Calculated properties

| formula | symmetry | theory | EST(h⁺) [eV] | hole polaron level depth (ε_pol − E_VBM) [eV] |
|---|---|---|---|---|
| Cs2TcO3F3 | P63mc | DFT-r2SCAN | 1.23 | 2.87 |
| LiZnBeAlS4 | Pc | DFT-r2SCAN | 0.12 | 0.93 |
| NaAgAl2(CO3)2(OH)4 | C2/m, #12 | DFT-r2SCAN | 0.95 | 2.21 |
| SrI2 | P-3m1 | r2SCAN+rVV10 | 0.13 | 1.20 |